DFT results

At the ωB97M-V//r2SCAN+rVV10 level, the ligand transfer F* + SiH2Cl2 → Cl* + SiH2FCl, which hands Cl to a top Zn atom (originally bonded to 4 F and 1 O) on surface-fluorinated wurtzite ZnO(101̄0), θ(F) = 11.9 nm⁻² (1.34 nm² cell) (remark: r2SCAN+rVV10 missed its lab check on barriers; the surface is metastable, as it has a lower form) shows an activation barrier (from the adsorbed state) of 0.48 eV, a transition-state energy (relative to the separated reactants) of -0.06 eV, a reverse barrier (from the adsorbed products) of 1.52 eV and an overall barrier (largest rise from any state to a later one, desorption included) of 0.61 eV. According to rev-vdW-DF2, the band of the W-F stretch of F bonded to W (mixed with the bend of OH bonded to Ga and W; the higher in wavenumber of 2 such; one mode per cell) at the reacting site after the step O-H* + WF6 → O-WF5* + HF on amorphous InGaZnO₄ surface with 6.9 OH groups per nm² (1.2 nm² cell) (remark: not checked against measurements; one small patch, and a learned potential made the glass; the product may have lower forms) has an infrared intensity (per cell, field normal to the surface) of 9.8 km/mol.